According to PBE, TiVSiGe (space group Pmm2) (remark: doubtful: it includes the strain energy of another functional's geometry) has an E_form of -0.34 eV per atom.
At the PBEsol level, MnFeNi₂ (space group Pmmm) shows an E_form of -0.05 eV per atom.